First-principles data

Q: What does HSE06 give for Cu4Ge2Zr3 (#189)?
A: The computed band-gap energy is 0.00 eV.